First-principles data

Mg2MoPd9 in P4/mmm, Cd at the Mg position, 1 in 8 by HSEsol -> density of states within about 0.4 eV of the Fermi energy 0.450 states/eV per atom